DFT results

With scalar-relativistic r2SCAN, we obtain for an isolated neutral Ti–I atom pair (pair energy minus the sum of the isolated-atom energies, lowest state found) (remark: not checked against measurements; r2SCAN's free Ti atom has a configuration that isn't the lowest in CCSD(T)) an interaction energy ΔE_int at 1.6 Å of 15.91 eV, an interaction energy ΔE_int at 1.8 Å of 5.388 eV, an interaction energy ΔE_int at 2 Å of 0.191 eV, an interaction energy ΔE_int at 2.2 Å of -2.273 eV and an interaction energy ΔE_int at 2.4 Å of -3.285 eV. With scalar-relativistic PBE0, we obtain for an isolated neutral Sc–Lu atom pair (pair energy minus the sum of the isolated-atom energies, lowest state found) (remark: not checked against measurements) an interaction energy ΔE_int at 1.3 Å of 36.20 eV, an interaction energy ΔE_int at 1.4 Å of 23.75 eV, an interaction energy ΔE_int at 1.5 Å of 15.58 eV, an interaction energy ΔE_int at 1.6 Å of 10.25 eV, an interaction energy ΔE_int at 1.8 Å of 3.992 eV and an interaction energy ΔE_int at 2 Å of 1.406 eV. Calculations on an isolated neutral F–V atom pair (pair energy minus the sum of the isolated-atom energies, lowest state found) with scalar-relativistic PBE0 (remark: not checked against measurements) yield an interaction energy ΔE_int at 0.9 Å of 45.98 eV, an interaction energy ΔE_int at 1 Å of 26.70 eV, an interaction energy ΔE_int at 1.1 Å of 14.19 eV, an interaction energy ΔE_int at 1.2 Å of 6.093 eV, an interaction energy ΔE_int at 1.3 Å of 1.067 eV and an interaction energy ΔE_int at 1.4 Å of -2.154 eV. With scalar-relativistic r2SCAN, we obtain for an isolated neutral Te–Hf atom pair (pair energy minus the sum of the isolated-atom energies, lowest state found) (remark: not checked against measurements) an interaction energy ΔE_int at 0.9 Å of 449.8 eV and an interaction energy ΔE_int at 1 Å of 288.2 eV.